Q: What does hybrid DFT (HSE06) give for a Si dangling bond (backed by three Si, a centre of the Pb family) near the interface of SiO2 on (001)-oriented Si (0.9 Å into the Si from interface 1, total charge +1, reaction: Si-H + H on an anion → bare Si + H2) (remark: one path at one site in one model; the H2 is bound to the site; may include a change elsewhere in the stack; the reactants have a lower arrangement; this method missed its lab check)?
A: The initial state (IS) energy with the noninteracting neutral dangling bond, H2 gas molecule and Si valence-band-edge hole as the reference is -0.36 eV.

Q: What does HSE06 on r2SCAN geometries give for an O atom (bonded to 3 Ga and 1 Zn; to 2 Ga and 1 Zn without the defect; 2.83 Å from the defect) at interstitial H (charge -1; as H on metal; nearest metals Ga at 1.6 Å, Zn at 1.8 Å, Ga at 2.9 Å, Ga at 3.2 Å and Zn at 3.2 Å) in a-Ga-Zn-O (cation ratio Ga:Zn = 2:1) (remark: such values missed their lab check; a learned potential made the glass; usually not the lowest form at this charge; includes a lasting rearrangement of the glass)?
A: The ¹⁷O quadrupole coupling constant (C_Q) is 3.23 MHz.

Q: What does r2SCAN+rVV10//rev-vdW-DF2 give for the reaction CH2N* → CH2* + N* on Si-terminated C49-TiSi2(021) (axes a < c < b) (remark: the same calculation in rev-vdW-DF2 missed its lab check)?
A: The activation energy (Ea) relative to the adsorbed reactant state is 0.91 eV.

Q: What does r2SCAN-D4/SMD//B3LYP-D4 give for the aqueous reaction H3PO4 + [BF(OH)2(OSiH3)]⁻ → [P(O)(OH)2(OBF(OH)2)]⁻ + SiH3(OH) (undissociated molecules at 1 mol/L in pure water, no explicit solvent) (remark: checked against only a few measurements)?
A: The ΔrG(25 °C) is -34.2 kJ/mol.

Task: estimate the hybrid DFT (HSE06) result for Ti on Si's site in β-Si3N4 in P63/m (net spin 1 μB at charge -1 and 2 μB at charge -2) (remark: such values missed their lab check).
Answer: full width at half maximum of the emission band at 0 K for hole capture at charge -2 0.53 eV

Task: estimate the r2SCAN on rescaled RPBE geometries result for H at an interstitial site (H_i) in nickel in Fm-3m (ferromagnetic, most stable site, H taken from H2 gas) (remark: this functional tends to overestimate metals' moments).
Answer: solution energy without ZPE correction 0.23 eV and E_sol incl. RPBE ZPE 0.23 eV

Task: estimate the PBEsol ΔSCF on r2SCAN+rVV10 geometries result for a surface O atom (bonded to H and 3 Mg, and to Hf of the adsorbate; 0.2 Å above the adsorbate-free surface's top heavy atom; one of 2 alike) beside the adsorbed product of the step O-H* + HfCl4 → O-HfCl3* + HCl on hydroxylated MgO(111) surface with 13.1 bridging OH groups per nm² (coverage 1.09 per nm²) (remark: its lab check passed, but had no case like this; the product may have lower forms).
Answer: O 1s XPS peak position on a binding-energy scale zeroed at the adsorbate-free surface's vacuum level and calibrated with one measured line 534.61 eV and XPS chemical shift of O 1s from the substrate component 2.25 eV

Q: What does scalar-relativistic LDA give for a two-atom system of uncharged Se and Lu in free space (lowest electronic state found, relative to the separate atoms) (remark: not checked against measurements)?
A: The interaction energy ΔE_int at 0.35 Å is 8328.9 eV, the interaction energy ΔE_int at 0.4 Å is 5636.3 eV, the interaction energy ΔE_int at 0.45 Å is 3953.8 eV, the interaction energy ΔE_int at 0.5 Å is 2844.4 eV, the interaction energy ΔE_int at 0.6 Å is 1510.9 eV and the interaction energy ΔE_int at 0.7 Å is 830.0 eV.